At the PBE+D3(BJ) level, SnTiS₄ in #164 (remark: doubtful: the gap is so narrow that the bands may be inverted) shows a mean electron effective mass of 0.66 electron masses.

According to LDA, rutile SnO2 in P42/mnm (+3% uniaxial strain along [001]) has a mean electron effective mass of 0.16 electron masses. When unstrained SnO2 (P42/mnm) is measured, the electron mass is 0.3 m_e (density-of-states).

At the optB88-vdW level, InGaSSe in #187 shows a mean electron effective mass of 0.12 electron masses.

At the PBE level, Mg2Cd3STe4 in Cm (-2.4% uniaxial strain along [010], other dimensions held) shows a mean electron effective mass of 0.12 electron masses.

At the LDA level, a two-dimensional (2D) nanosheet of ScGeBiS₄ shows a mean electron effective mass of 0.34 electron masses.

According to r2SCAN+D3(BJ), ordered Mg₀.₅Zn₀.₅Cl₂ in #115 (uniaxial strain ε = -2% along [110]) has a mean electron effective mass of 0.45 electron masses.

According to PBEsol, NaTaN₂ in #166 has a mean electron effective mass of 0.34 electron masses.

According to rSCAN, CrSi2 in P6422 (+2.4% uniaxial strain along [0001], other dimensions held) has a mean electron effective mass of 0.90 electron masses. Measurements on unstrained CrSi2 (C40, P6222) find an electron mass of 12 m_e (density-of-states).

At the RPBE level, In2GaAlO6 in P-6m2 shows a mean electron effective mass of 0.22 electron masses.

According to PBE, YSc₂Al₂N₅ in #160 ((10-10)-plane biaxial strain: +0.75%) (remark: doubtful: the gap is so narrow that the bands may be inverted) has a mean electron effective mass of 0.30 electron masses.

According to PBE, MgPb₂S₂Se in #44 ((100)-plane biaxial strain: +1.5%) has a mean electron effective mass of 0.24 electron masses.

At the PBEsol level, GaAl₃P₂As₂ in #6 (uniaxial strain ε = +1.6% along [001]) (remark: doubtful) shows a mean electron effective mass of 0.31 electron masses.

According to WC, KScCd₂F₈ in #8 (in the unit cell of KScZn₂F₈) has a mean electron effective mass of 0.66 electron masses.

At the PBE level, ScCu4In3O8 in C2/m (-0.8% biaxial strain in the (001) plane) shows a mean electron effective mass of 0.53 electron masses.

According to r²SCAN, ordered Mg₀.₇₅Hg₀.₂₅O in #8 has a mean electron effective mass of 0.33 electron masses.

According to PBEsol, Cd₂InAl₃O₈ in #8 has a mean electron effective mass of 0.27 electron masses.